{"formula": "VB2O4", "sg": "C2/c", "case": "start: r²SCAN", "xc": "spin-polarised G₀W₀@r²SCAN (with r²SCAN+U's spin-orbit coupling added)", "band gap by G0W0 from r2SCAN with spin-orbit coupling [eV]": 4.61, "splitting of the conduction edge between the spins by G0W0 from r2SCAN with spin-orbit coupling [eV]": 0.00, "margin from the conduction edge up to the lowest empty d level by G0W0 from r2SCAN with spin-orbit coupling [eV]": 0.00}
{"formula": "calcium vanadium oxide (CaVO₂)", "sg": "R3̄m, No. 166", "case": "start: r²SCAN", "xc": "spin-polarised G₀W₀@r²SCAN (with PBEsol+U's spin-orbit coupling added)", "band gap by G0W0 from r2SCAN with spin-orbit coupling [eV]": 2.87, "splitting of the conduction edge between the spins by G0W0 from r2SCAN with spin-orbit coupling [eV]": 0.00, "margin from the conduction edge up to the lowest empty d level by G0W0 from r2SCAN with spin-orbit coupling [eV]": 0.06}
{"formula": "1T-Li₂NiO₂", "case": "start: r²SCAN", "xc": "spin-polarised G₀W₀@r²SCAN (with r²SCAN+U's spin-orbit coupling added)", "band gap by G0W0 from r2SCAN with spin-orbit coupling [eV]": 5.29, "splitting of the conduction edge between the spins by G0W0 from r2SCAN with spin-orbit coupling [eV]": 0.00}
{"formula": "cadmium vanadium oxide (CdVO₃)", "sg": "Pnma, No. 62", "case": "start: r²SCAN", "xc": "spin-polarised G₀W₀@r²SCAN (with PBEsol+U's spin-orbit coupling added)", "band gap by G0W0 from r2SCAN with spin-orbit coupling [eV]": 2.10, "splitting of the conduction edge between the spins by G0W0 from r2SCAN with spin-orbit coupling [eV]": 0.05, "margin from the conduction edge up to the lowest empty d level by G0W0 from r2SCAN with spin-orbit coupling [eV]": 0.08}
{"formula": "murdochite-type Ni₆MnO₈", "case": "start: r²SCAN", "xc": "spin-polarised G₀W₀@r²SCAN (with PBEsol+U's spin-orbit coupling added)", "band gap by G0W0 from r2SCAN with spin-orbit coupling [eV]": 2.79, "splitting of the conduction edge between the spins by G0W0 from r2SCAN with spin-orbit coupling [eV]": 0.47, "margin from the conduction edge up to the lowest empty d level by G0W0 from r2SCAN with spin-orbit coupling [eV]": 0.00}
{"formula": "magnesium aluminum chromium sulfide (Mg₂AlCr₃S₈)", "sg": "R3̄m, No. 166", "case": "start: r²SCAN", "xc": "spin-polarised G₀W₀@r²SCAN (with r²SCAN+U's spin-orbit coupling added)", "band gap by G0W0 from r2SCAN with spin-orbit coupling [eV]": 2.89, "splitting of the conduction edge between the spins by G0W0 from r2SCAN with spin-orbit coupling [eV]": 0.00, "margin from the conduction edge up to the lowest empty d level by G0W0 from r2SCAN with spin-orbit coupling [eV]": 0.00}
{"formula": "SnVO4", "sg": "Cmmm", "case": "start: r²SCAN", "xc": "spin-polarised G₀W₀@r²SCAN (with r²SCAN+U's spin-orbit coupling added)", "band gap by G0W0 from r2SCAN with spin-orbit coupling [eV]": 1.43, "splitting of the conduction edge between the spins by G0W0 from r2SCAN with spin-orbit coupling [eV]": 0.70, "margin from the conduction edge up to the lowest empty d level by G0W0 from r2SCAN with spin-orbit coupling [eV]": 0.00}